We ran r2SCAN+rVV10//rev-vdW-DF2 on the reaction Ru(EtCp)(dmpd)* → Ru(dmpd)* + (EtCp)* on Ru(10-15) precovered with 5.9 NH per nm² (1.69 nm² cell, dmpd: 2,4-dimethylpentadienyl) (remark: the same calculation in rev-vdW-DF2 missed its lab check on clean surfaces' barriers; the barrier may be far too high, as the path may not begin at the reactant's lowest pose; the saddle has no imaginary mode on a rigid slab; the layer rearranges into a higher form than its reference, and a lower one may exist; the search may have missed a lower arrangement of the layer; the clean surface's value is doubtful; it binds differently on the clean surface) and found that its energy of the transition state less that on the clean surface, both relative to the gas is 2.69 eV.
We ran rev-vdW-DF2 on the reaction Ir(EtCp)(cod)* + H* → Ir(cod)* + EtCpH* on Ir(211) precovered with 5.5 H per nm² (1.82 nm² cell, EtCpH: 1-ethylcyclopentadiene, cod: 1,5-cyclooctadiene) (remark: this method missed its lab check on clean surfaces' barriers; the barrier may be far too high, as the path may not begin at the reactant's lowest pose; the clean surface's value is doubtful; the barrier may be too low, as DFT didn't follow the whole path; the clean surface was searched harder than the layer; only an estimate, as no saddle converged; the clean surface's cell may differ in width) and found that its energy of the transition state less that on the clean surface, both relative to the gas is 2.88 eV.
We ran optB88-vdW//rev-vdW-DF2 on the reaction Al(CH3CH(CH2)CH3)3* → Al(CH3CH(CH2)CH3)2* + CH3CH(CH2)CH3* on Al/Ni-terminated NiAl(110) precovered with 2.4 Me-amd per nm² (1.64 nm² cell, Me-amd: N,N'-dimethylacetamidinate) (remark: the same calculation in rev-vdW-DF2 missed its lab check on clean surfaces' barriers; the layer rearranges into a higher form than its reference, and a lower one may exist; it binds differently on the clean surface) and found that its energy of the transition state less that on the clean surface, both relative to the gas is 1.00 eV.
We ran rev-vdW-DF2 on Br–H bond scission in adsorbed HBr on Mo(321) with a Br precoverage of 7.2 × 10^14 cm⁻² (1.11 nm² surface supercell) (remark: this method missed its lab check on clean surfaces' barriers; the saddle is mainly another motion than the bond's breaking; the clean surface's value is doubtful) and found that its energy of the transition state less that on the clean surface, both relative to the gas is 0.33 eV.
We ran r2SCAN+rVV10//rev-vdW-DF2 on the reaction HCOOH* → COOH* + H* on Rh(111) precovered with 2.5 Me-amd per nm² (1.57 nm² cell, Me-amd: N,N'-dimethylacetamidinate) (remark: the same calculation in rev-vdW-DF2 missed its lab check on clean surfaces' barriers; the barrier may be too high, as the path starts above the reactants' lowest state; the slab's lower magnetic state isn't used; the clean surface's value is doubtful; the clean surface's cell may differ in width) and found that its energy of the transition state less that on the clean surface, both relative to the gas is -0.22 eV.
When SiH2I2* dissociation into SiHI2* and H* on the Si-terminated (112) surface of tetragonal MoSi2 with 8.1 preadsorbed Cl atoms per nm² (1.24 nm² surface supercell) is calculated with rev-vdW-DF2 (remark: this method missed its lab check on clean surfaces' barriers; the layer has a lower arrangement that the search missed; the surface itself rearranges; the layer rearranges into a higher form than its reference, and a lower one may exist; may include a further rebuilding of the surface; the clean surface was searched harder than the layer; it binds differently on the clean surface), the energy of the transition state less that on the clean surface, both relative to the gas is 2.08 eV.
We ran RPBE//rev-vdW-DF2 on the reaction Si2H6* → SiH3SiH2* + H* on Ni/Si-terminated NiSi(111) precovered with 1.9 (Cp) per nm² (1.54 nm² surface supercell) (remark: getting through the layer probably has a higher barrier; it binds differently on the clean surface; the clean surface's cell may differ in width; the clean surface's value is doubtful) and found that its energy of the transition state less that on the clean surface, both relative to the gas is 0.16 eV.
When Si3H8* dissociation to SiH3SiHSiH3* + H* on the (10-12) face of Si-terminated TaSi2 carrying 3.9 N(CH3)2 per nm² (1.53 nm² surface supercell) is calculated with r2SCAN+rVV10//rev-vdW-DF2 (remark: the same calculation in rev-vdW-DF2 missed its lab check on clean surfaces' barriers; the saddle has no imaginary mode on a rigid slab; the layer rearranges into a higher form than its reference, and a lower one may exist; the saddle is mainly another motion than the bond's breaking; it binds differently on the clean surface), the energy of the transition state less that on the clean surface, both relative to the gas is 1.22 eV.